Calculations on cuspidine-type Al2Gd4O9 with r²SCAN yield a cell volume per atom of 14.1 Å3/atom.
With r²SCAN, we obtain for IrAu15Al32 in Im-3m a calculated density of 7.69 g/cc, an energy relative to competing phases of 1 meV per atom, a cohesion energy of 4.12 eV per atom and a Fermi-level density of states of 0.26 per eV per atom.